DFT results

an O vacancy with added 2 H near the interface of amorphous Al2O3 on amorphous SiO2, 0.6 Å into the amorphous Al2O3 from interface 1 / r2SCAN (remark: one site in one model; the passivant doesn't stay bonded at the defect; includes a wider rearrangement of the stack; an unsure charge correction; its depth differs with its charge; the same calculation in HSE06 missed its lab check) / Et − Ev (+4/+2), a-Al2O3 0.97 eV